Simulation summary

[r2SCAN meta-GGA] C54 TiSi2 (Fddd): density of states within about 0.4 eV of the Fermi level = 0.338 states/eV per atom
[HISS] W2TaTi (F-43m): density of states within about 0.4 eV of the Fermi level = 0.821 states/eV per atom
[MVS] Au3Y2Ca2 (R-3m), neutral calcium vacancy, 28-atom cell: density of states within about 0.4 eV of the Fermi level = 0.763 states/eV per atom
[N12] YPt3As (I4mm), Ag substituting for Pt (8-fold site), 1 in 15: density of states within about 0.4 eV of the Fermi level = 0.482 states/eV per atom
[DFT (PBEsol)] Ni4Mg3P4 (C2/m), copper dopant on a nickel site, 1 in 12: density of states within about 0.4 eV of the Fermi level = 0.405 states/eV per atom
[HSE06 hybrid DFT] TiMoCN (P-3m1), neutral Ti vacancy (next to 6 N), 32-atom cell: density of states within about 0.4 eV of the Fermi level = 0.328 states/eV per atom
[r2SCAN meta-GGA] CaSr9Si6 (C2/m), neutral strontium vacancy (site 1 of 3), 32-atom cell: density of states within about 0.4 eV of the Fermi level = 0.610 states/eV per atom
[SCAN+rVV10] Sn4Ir (P4/nbm): density of states within about 0.4 eV of the Fermi level = 0.326 states/eV per atom